Ni2Al3 in P-3m1, interstitial Br, most stable site, Br takes a site of Ni and pushes that atom out, Br next to 7 Al, host Ni displaced off the lattice sites | r2SCAN | d_min(Br-Al): 2.25 angstrom | d(Br–V_Ni) with the vacancy at the nearest ideal Ni site: 0.59 angstrom